Calculated properties

Within DFT-PBEsol, ScTiNO2 (I212121) is found to have a volume per atom of 10.6 A^3/atom.
Within DFT-r2SCAN, MgZn3S3Se (Amm2) (-3% biaxial strain in the (001) plane, other dimensions held) is found to have an avg. NN distance rNN of 2.315 angstrom, a minimum distance from Se to its nearest neighbors of 2.397 angstrom and a maximum first-shell Se–neighbour separation r_max of 2.408 angstrom.